Computed values

rev-vdW-DF2 gives F-precovered Ru(0001) (11.8 F per nm²) with adsorbed CH2CH2I (1.02 nm² cell) a nearest surface Ru distance from adsorbate C of 2.17 angstrom, a nearest surface Ru distance from adsorbate I of 2.70 angstrom, a longest C-H bond length in the adsorbate of 1.10 angstrom, an intramolecular C–C bond length of the adsorbed species of 1.49 angstrom and a r(C–I) within the adsorbate of 2.18 angstrom.

rev-vdW-DF2 gives CH3C(O)CHC(CH2)O on the Al/Ru-terminated (110) surface of RuAl a nearest surface Ru distance from adsorbate C of 2.10 angstrom, a nearest surface Al distance from adsorbate C of 2.55 angstrom, a nearest surface Al distance from adsorbate O of 1.86 angstrom, a nearest surface Ru distance from adsorbate O of 2.23 angstrom, a max. C-C bond length (adsorbate) of 1.50 angstrom and a longest C-O bond length in the adsorbate of 1.42 angstrom.